Computed values

Q: What does HSE06 give for orthorhombic Cu2Ga6AsP3Te4 [Fmm2, No. 42]?
A: The V/N is 24.0 Å³ per atom.

Task: estimate the r2SCAN result for Ba4SO3 [P-43m].
Answer: V/N 29.4 Å³ per atom

Task: estimate the HSE06 result for the trigonal RbLiTeCl6 (11-20) surface [P312, No. 149] (9.9 Å thick).
Answer: theoretical smallest direct gap 3.125 eV

Task: estimate the HSE12s result for neutral H(i) in tetragonal Mg5Zn [P4/mmm, No. 123] (cell size N_atoms = 54).
Answer: DOS near EF (about ±0.4 eV) 0.345 states/eV per atom

Task: estimate the PBEsol+U result for P(O) (5-fold site) in orthorhombic CaTiO3 [Pnma, No. 62] (site fraction 1/24).
Answer: theoretical energy of the lowest unoccupied state relative to the highest occupied state 0.318 eV

Q: What does vdW-DF2 give for the monoclinic MnFe2Pt8 (100) surface [C2/m, No. 12] (13.3 Å thick) (remark: doubtful: it includes the strain energy of another functional's geometry)?
A: The specific surface energy is 1.35 J/m^2.

Q: What does r²SCAN+SOC give for Al(B) in trigonal SrPt2B [P3_212, No. 153] (site fraction 1/9) (remark: doubtful: it includes the strain energy of another functional's geometry)?
A: The energy of substitution is -0.54 eV.

Task: estimate the r2SCAN result for orthorhombic TaPd11Sn4 [Amm2, No. 38] (near configuration).
Answer: binding energy Eb of the defect pair (negative for attraction) -0.256 eV

Q: What does DD-r²SCANH give for Te substituting for Ge in α-quartz GeO2 [P3121] (1 in 9)?
A: The theoretical widest band gap in the vicinity of the Fermi level is 6.435 eV and the theoretical energy of the lowest unoccupied state relative to the highest occupied state is 6.435 eV.
In the lab, undoped GeO2 (hexagonal, quartz type, P3121) shows a band gap of 6.6 eV.

Q: What does HISS give for neutral Hg(Se) (next to 3 Hg and 1 Zn) in tetragonal CdHg6ZnSe8 [P-42m, No. 111] (cell size N_atoms = 32)?
A: The theoretical widest band gap in the vicinity of the Fermi level is 0.338 eV and the theoretical energy of the lowest unoccupied state relative to the highest occupied state is 0.338 eV.

Task: estimate the r2SCAN result for neutral Ga(i) in tetragonal CaTi2Ga4 [I4/mmm, No. 139] (cell size N_atoms = 28).
Answer: DOS near EF (about ±0.4 eV) 0.626 states/eV per atom

Q: What does SCAN+rVV10 give for the (311) surface of CrRh3 [Pm-3m] (6.8 Å film) (remark: doubtful)?
A: The workfunction is 4.63 eV.

Task: estimate the HSE06 result for Ta16AgAu [C2/m].
Answer: theoretical band gap Eg 0.00 eV

Task: estimate the r2SCAN result for monoclinic Hf3V2S10 [C2/m, No. 12].
Answer: DOS near EF (about ±0.4 eV) 0.332 states/eV per atom, spin polarization around the Fermi energy 76.26 % and max. atomic spin moment ms 1.102 μ_B

Task: estimate the PBEsol result for neutral v(H) (12-fold site) in trigonal Eu2H3Cl [P-3m1, No. 164] (cell size N_atoms = 24).
Answer: mean radial displacement of the defect's first coordination shell (positive outward) -0.012 Å and maximum host-atom displacement 0.078 Å

Task: estimate the vdW-DF-cx result for La(Ca) in tetragonal Ca2TeF2 [I4/mmm, No. 139] (site fraction 1/10) (remark: doubtful: it includes the strain energy of another functional's geometry).
Answer: energy of substitution 1.05 eV